Computed values

crystal & space group & system & theory & remark & result \\
\hline
SbGaSe₂Te & R3m, #160 & - & MACE-MPA-0 (machine-learned potential) & doubtful: it includes the strain energy of another functional's geometry & ΔE_f -0.28 eV/atom \\
CuZn(10-10) surface & R-3m, #166 & thickness t = 4.5 Å & PBEsol & doubtful & near-Fermi-level density of states (DOS, window half-width ≈ 0.2 eV) 0.365 states/eV per atom \\
TiMoN₂ & P-3m1, #164 & neutral titanium on the molybdenum site (Ti_Mo), in-plane strain: +0.5% biaxial, plane: (0001), cell size: 36 atoms, μ_i = μ_i(pure element) & PBE & - & E_form -1.82 eV \\
InAl₂P₃(100) surface & Imm2, #44 & thickness t = 5.9 Å & r2SCAN & - & IP 5.70 eV \\